Calculated properties

With r2SCAN+rVV10, we obtain for a single Ru adatom on Mo(110) with Ir in a quarter of its top layer (remark: the added element's arrangement is assumed) a shortest distance to an Mo atom at the most stable adsorption site of 2.33 angstrom, a vertical adatom height in the most favourable adsorption site, referenced to the clean surface's outermost atom of 1.74 angstrom, an atoms-in-molecules (AIM) charge at the lowest-energy site of -0.42 e and a size of the adatom's Hirshfeld spin moment at its lowest-energy binding site of 0.00 μ_B.